Calculated properties

V_Si defect in the near-interface region of SiO₂-on-Si₀.₅Ge₀.₅(001) with Si₀.₅Ge₀.₅ pseudomorphically strained to Si, 4.9 Å into Si₀.₅Ge₀.₅ from interface 1, local environment 2 Ge + 2 Si; HSE06 hybrid DFT (remark: one site in one model; shallow levels aren't counted; a nearby site is lower; a lower state of another sort isn't counted; a broken-symmetry spin state); equilibrium charge state with E_F = E_VBM of Si₀.₅Ge₀.₅: 0.00 e; favored charge state under n-type-limit conditions, E_F = E_C of Si₀.₅Ge₀.₅: -2 e